Simulation summary

amorphous InGaZnO4 (a-InGaZnO4), O atom (of a hydroxyl; neighbours Ga at 1.88 Å (which has 4 O), Zn at 2.06 Å (5 O); H at 0.992 Å; 0.99 Å from the defect) at interstitial H (charge +1; as a hydroxyl; nearest metals Zn at 2.3 Å, Ga at 2.4 Å, Zn at 2.8 Å, In at 3.0 Å and Ga at 3.1 Å) | r2SCAN ΔSCF (remark: a learned potential made the glass; the structure isn't a minimum in HSE06; includes a lasting rearrangement of the glass; without the cell's charged background, about 0.2 eV higher per unit of positive charge) | O 1s chemical shift in binding energy, referenced to the average of all O sites in the defect-free film 1.68 eV